| Formula | System | Functional | Remark | Result |
|---|---|---|---|---|
| gaseous CrF4 | name: chromium tetrafluoride | PBE0-D3(BJ)//ωB97X-D3(BJ) | not checked against measurements | vertical ionization energy 12.42 eV; adiabatic ionisation potential (AIP) 12.03 eV; E(neutral) − E(anion) with both at the neutral equilibrium geometry 2.00 eV; adiabatic electron affinity EA_ad 3.23 eV; VDE of the anion 4.42 eV |
| gaseous MgCpH | name: (cyclopentadienyl)hydridomagnesium | B2GP-PLYP-D3(BJ)//ωB97X-D3(BJ) | not checked against measurements | vertical ionization energy 9.00 eV; adiabatic ionisation potential (AIP) 8.54 eV |
| gaseous TiHCl3 | name: trichlorohydridotitanium | CCSD(T)//ωB97X-D3(BJ) | not checked against measurements | vertical ionization energy 11.98 eV; adiabatic ionization energy (rearranged cation) 9.28 eV; E(neutral) − E(anion) with both at the neutral equilibrium geometry 1.91 eV; adiabatic electron affinity EA_ad 2.40 eV; VDE of the anion 2.84 eV |
| gaseous ZrF4(OMe2) | name: (dimethyl ether)tetrafluorozirconium | PBE0-D3(BJ)//ωB97X-D3(BJ) | not checked against measurements | vertical ionization energy 11.44 eV; IP_ad (cation is a complex of weakly interacting fragments) 10.06 eV |